Simulation summary

| formula | space group | functional | remark | top zone-centre optical mode [cm^-1] |
|---|---|---|---|---|
| Ta2Sr3O8 | #6 | r2SCAN | without LO-TO splitting | 797 |